bixbyite In2O3 in Ia-3, S substituting for O, charge +2, atom: In with 5 O at 2.07 to 2.66 Å and 1 S at 2.37 Å, 2.4 Å from the defect | r2SCAN | ground-state partial charge on indium from Bader analysis: 1.79 e | defect-induced change in the Bader charge on indium: -0.14 e